DFT results

According to RPBE//rev-vdW-DF2, the dissociation step *Hf(NH2)F → *HfF + *NH2 on the (100) facet of HfN terminated by both Hf and N (remark: this method puts whole depositions too far uphill) has a reaction energy (each species adsorbed separately) of 1.13 eV.